DFT results

## gas-phase reaction Mo(NtBu)2(StBu)2 → Mo(NtBu)2(StBu) + StBu
PBE0-D3(BJ) results
interatomic distance from molybdenum to the sulfur atom of the leaving ligand in the reactant: 2.333 Å
total WMBO to the leaving ligand: 0.90
inverse compliance constant of the breaking bond: 207 N/m
Σq_Bader over the atoms of the leaving ligand, reactant state: -0.41 e
De to unrelaxed fragments: 358 kJ/mol

## gas-phase reaction MoO2Cl2(SMe2) → MoO2Cl2 + Me2S
PBE0-D3(BJ) results
interatomic distance from molybdenum to the sulfur atom of the leaving ligand in the reactant: 2.644 Å
total WMBO to the leaving ligand: 0.38
inverse compliance constant of the breaking bond: 65 N/m
Σq_Bader over the atoms of the leaving ligand, reactant state: 0.22 e
De to unrelaxed fragments: 120 kJ/mol